compound	symmetry	system	theory	result
Cu<sub>3</sub>Au<sub>3</sub>Ta<sub>2</sub>Te<sub>8</sub>	R3m, no. 160	temperature: 600, bands: hse06, doping: 19	Boltzmann transport at a constant relaxation time (r2SCAN's bands fitted to HSE06's, with spin-orbit coupling)	Seebeck coefficient at 600 K and an electron concentration of 10¹⁹ cm⁻³ in the constant relaxation time approximation -501 μV K⁻¹; electron conductivity effective mass at 600 K and a carrier concentration of 10¹⁹ cm⁻³ 1.87 m_0; Fermi surface complexity factor at an electron concentration of 10¹⁹ cm⁻³ and 600 K 1.5; peak thermoelectric power factor (PF) for electrons at 600 K with a constant relaxation time of 10 fs 18.6 μW/(cm K²); maximum n-type power factor along the best axis at 600 K (τ = 10 fs) 21.0 μW/(cm K²); thermoelectric power factor (PF) anisotropy ratio, best/worst axis, with electron doping optimized for the best axis (T = 600 K) 1.2
Be3HgTe4Zn	P3m1	temperature: 300	Boltzmann equation in PET-MAD, on a structure that the potential relaxed and DFT didn't	off-diagonal fraction κ<sub>OD</sub>/κ<sub>L</sub> at 300 K (phonon Boltzmann transport, MLFF) 0.54 %; τ<sub>4ph</sub>⁻¹/τ<sub>tot</sub>⁻¹ for heat-carrying phonons at T = 300 K (machine-learned potential, Boltzmann equation) 9.9 %; phonon mean free path at 50% cumulative lattice thermal conductivity at 300 K (BTE, machine-learning potential) 46.3 nm; MLIP lattice thermal conductivity in the a direction at 300 K from the phonon BTE 11.02 W m-1 K-1; bb component of the lattice thermal conductivity tensor at 300 K (BTE with MLIP force constants) 11.02 W m-1 K-1; c-axis phonon thermal conductivity κ<sub>ph</sub> at T = 300 K (Boltzmann transport equation, MLFF) 3.40 W m-1 K-1
SrCaSe<sub>2</sub>	R-3m, no. 166	temperature: 300, grain: 20	r2SCAN+rVV10	κ<sub>L</sub> along c at 300 K (r2SCAN-BTE) 9.98 W m-1 K-1
MgGe3N4	P212121	gap: HSE06, wavelength: 248, period: 100, width: 30, height: 150	r2SCAN+rVV10 with the gap of HSE06, with independent particles	248 nm refractive index (RI) of the film 2.70; imaginary part of the film's refractive index at 248 nm 0.72